r2SCAN predicts that an Rh atom dissolved interstitially in amorphous In2O3 (q = +3, cell-to-cell mean) (remark: a learned potential made the glass; charge or spin leaves the guest in some cells) has a Bader charge of Rh at the migration saddle point of 1.29 e, a net spin moment at the transition state of migration of 1 Bohr magnetons, a d_NN(Rh) at the migration transition state of 1.96 angstrom and an E_strain of the glass (transition state of migration) of 6.75 eV.
r2SCAN predicts that one extra Rh atom in cubic ZrC [Fm-3m] (having replaced one C by kick-out, that C pushed off its site) has a partial charge on rhodium from Bader analysis of -1.11 e, a magnetic moment on the Rh atom of 0 Bohr magnetons, a trace of the relaxation volume tensor of 20.6 Å³, a closest Rh-C contact of 2.10 angstrom and a closest Rh-Zr contact of 2.54 angstrom.
r2SCAN predicts that an Rh atom dissolved interstitially in amorphous La2O3 (q = 0, cell-to-cell mean) (remark: a learned potential made the glass) has a Bader charge of Rh at the migration saddle point of 0.01 e, a net spin moment at the transition state of migration of 1 Bohr magnetons, a d_NN(Rh) at the migration transition state of 2.06 angstrom and an E_strain of the glass (transition state of migration) of 0.67 eV.
r2SCAN gives one Rh interstitial in carbon-doped oxide (SiCOH) with one in four bridges being CH2 (q = 0, cell-to-cell mean) (remark: the glass is a bond-switching model) a Bader charge of Rh at the migration saddle point of 0.11 e, a net spin moment at the transition state of migration of 1 Bohr magnetons, a d_NN(Rh) at the migration transition state of 1.76 angstrom and an E_strain of the glass (transition state of migration) of 0.43 eV.
r2SCAN gives an Rh atom dissolved interstitially in amorphous HfAl2O5 (charge state -1, averaged over the lowest-energy site in each cell) (remark: a learned potential made the glass) an atoms-in-molecules (AIM) charge on Rh of -0.56 e and a total magnetic moment of 0.0 Bohr magnetons.
r2SCAN on r2SCAN+rVV10 geometries predicts that a surface Rh atom (bonded to 9 Rh, and to Ti of the adsorbate; 0.1 Å above the adsorbate-free surface's top heavy atom) beside reacted TiI4 (split into I3Ti (on Rh) and I (on Rh)) on clean Rh(111) surface (adsorbed at a surface density of 1.01 × 10¹⁴ per cm²) (remark: other products may be lower) has a ground-state partial charge on Rh from Bader analysis of -0.26 e and a final-state Bader charge of Rh, including the core-hole charge of -0.31 e.
r2SCAN predicts that Rh diffusing by the vacancy mechanism in hexagonal MoC [P-6m2] (on the C sublattice, in a pair with one C vacancy) has a Bader charge of Rh in the lowest-energy configuration of -0.52 e, a magnetic moment of the rhodium atom in the minimum-energy configuration of 0 Bohr magnetons, a ground-state relaxation volume of 10.9 Å³, a nearest rhodium-molybdenum separation in the lowest-energy state of 2.36 angstrom and a nearest rhodium-carbon separation in the lowest-energy state of 2.37 angstrom.
r2SCAN gives one additional Rh atom in an amorphous SiO2 network carrying one OH group per six Si atoms (charge state +1, averaged over the lowest-energy site in each cell) (remark: the glass is a bond-switching model) an atoms-in-molecules (AIM) charge on Rh of 0.75 e and a total magnetic moment of 2 Bohr magnetons.
r2SCAN gives an extra Rh atom in amorphous SiO2 of ordinary density, built by bond switching (charge -1, mean over cells' lowest sites) (remark: the glass is a bond-switching model) an atoms-in-molecules (AIM) charge on Rh of -0.54 e and a total magnetic moment of 0.0 Bohr magnetons.
r2SCAN gives Rh migration by the interstitial mechanism in RuSi [Pm-3m] a Bader charge on Rh at the saddle point of -1.25 e, a magnetic moment of Rh at the transition state of 0 Bohr magnetons, a relaxation volume at the saddle point of 28.2 Å³, a shortest Rh-Si interatomic distance at the saddle point of 2.10 angstrom and a shortest Rh-Ru interatomic distance at the saddle point of 2.29 angstrom.
r2SCAN predicts that an extra Rh atom in amorphous SiBCN with 8% H (charge +1, mean over cells) (remark: the glass is a bond-switching model; a saddle is unconfirmed) has a Bader charge of Rh at the migration saddle point of 0.05 e, a net spin moment at the transition state of migration of 0.7 Bohr magnetons, a d_NN(Rh) at the migration transition state of 2.16 angstrom and an E_strain of the glass (transition state of migration) of 2.25 eV.
r2SCAN gives an Rh atom dissolved interstitially in amorphous Ge2As3Se5 (q = +1, cell-to-cell mean) (remark: a learned potential made the glass) a Bader charge of Rh at the migration saddle point of 0.01 e, a net spin moment at the transition state of migration of 0.0 Bohr magnetons, a d_NN(Rh) at the migration transition state of 2.36 angstrom and an E_strain of the glass (transition state of migration) of 1.63 eV.
r2SCAN predicts that Rh hopping between interstitial positions in cubic HfN [Fm-3m] has a Bader charge of Rh in the lowest-energy configuration of -1.46 e, a magnetic moment of the rhodium atom in the minimum-energy configuration of 0 Bohr magnetons, a ground-state relaxation volume of 25.9 Å³, a nearest rhodium-nitrogen separation in the lowest-energy state of 1.96 angstrom and a nearest rhodium-hafnium separation in the lowest-energy state of 2.38 angstrom.
r2SCAN predicts that Rh on Pt's site at the intrinsic stacking fault on (111) in Pt [Fm-3m] (remark: this method probably overstates the magnetism) has a net atomic charge of Rh from Bader analysis, site nearest the fault plane of 0.31 e, a nearest-neighbour distance of Rh at the site closest to the fault plane of 2.771 angstrom, a Bader charge of Rh far from the fault of 0.30 e, a Rh nearest-neighbour distance far from the fault plane of 2.767 angstrom and a relaxation volume far from the fault of -1.3 Å³.